Calculated properties

With r2SCAN+rVV10, we obtain for a rearranged form of bare monoclinic HfO2(001), after adsorbing 8.5 HF per nm² (1.05 nm² cell) (remark: a rebuilt layer, which a real surface needn't reach; from a provisional projection) a mean ICOHP in the starting surface of the oxygen–hafnium back bonds that remain intact, surface O subsequently bonded to 1 added H of -7.22 eV and a back-bond strength as mean ICOHP after modification, intact O–Hf bonds of surface O bonded to 1 added H of -4.91 eV.